First-principles data

The I_S defect (next to 3 In) in InGaSSe [No. 160] (1/8 substitution) was studied in LDA (remark: doubtful: it includes the strain energy of another functional's geometry), where its substitution energy E_sub equals 1.2 eV.

Within SevenNet-l3i5 (machine-learned potential), B substituting for N in Zr2CN [Pmmm] (under +3% of biaxial strain in the (100) plane ({110} on the underlying cubic axes), 1 in 8) is found to have a substitution energy E_sub of 2.3 eV.

Within r²SCAN+rVV10, the P_O defect (site 3 of 4) in LuScSi₂O₇ [No. 5] (1/21 substitution) (remark: doubtful: it includes the strain energy of another functional's geometry) is found to have a substitution energy E_sub of 7.6 eV.

Mo substituting for Zr in rock-salt ZrN [Fm-3m] (1 in 16) was studied in MACE-MPA-0 (machine-learned potential), where its substitution energy E_sub equals 2.9 eV.

P substituting for Si in SiGe3 [P-4m2] (1 in 8) was studied in MACE-MPA-0 (machine-learned potential), where its substitution energy E_sub equals -0.1 eV.

The Cu_Zn defect (site 5 of 5) in MgZn₅O₆ [No. 8] (1/15 substitution) was studied in r²SCAN+D3(BJ) (remark: doubtful: it includes the strain energy of another functional's geometry), where its substitution energy E_sub equals 2.7 eV.

Within GGA-PBE, the As_S defect in CdZnSeS [No. 24] (1/8 substitution) is found to have a substitution energy E_sub of 2.0 eV.

Si substituting for C in C [Fd-3m] (1 in 32) was studied in SevenNet-l3i5 (machine-learned potential), where its substitution energy E_sub equals 4.5 eV.

Within GGA-PBEsol, the Co_Ni defect in rammelsbergite (nickel diarsenide) [No. 58] (1/8 substitution) is found to have a substitution energy E_sub of -0.2 eV.

Pt substituting for Ni (site 2 of 2) in CoNi3Si8 [Pmmm] (1 in 6) was studied in MACE-MPA-0 (machine-learned potential), where its substitution energy E_sub equals 0.1 eV.

Within r²SCAN+D3(BJ)-ATM, the O_N defect in 2H-aluminum nitride (+2.4% (0001) epitaxial strain, dopant fraction 1/24) is found to have a substitution energy E_sub of 0.6 eV.

The Hf_W defect in ordered W₀.₅Mo₀.₅N [No. 164] (1/9 substitution) was studied in BLYP (remark: doubtful: it includes the strain energy of another functional's geometry), where its substitution energy E_sub equals -2.7 eV.

Within PET-OMat-S (machine-learned potential), the B_Si defect in zincblende silicon carbide (1/16 substitution) is found to have a substitution energy E_sub of 2.1 eV.

Within LDA, the Ge_Ga defect (site 1 of 4) in Ga₄Te₂SeS [No. 156] (1/16 substitution) (remark: doubtful: it includes the strain energy of another functional's geometry) is found to have a substitution energy E_sub of 1.1 eV.

The Sc_Nb defect in NbMoSe₃Te [No. 156] (1/4 substitution) was studied in LAK (remark: doubtful: it includes the strain energy of another functional's geometry), where its substitution energy E_sub equals -0.8 eV.

The Mo_Zr defect in ZrSi₂ (zirconium disilicide) [No. 15] (1/10 substitution) was studied in r²SCAN (remark: doubtful: it includes the strain energy of another functional's geometry), where its substitution energy E_sub equals 2.2 eV.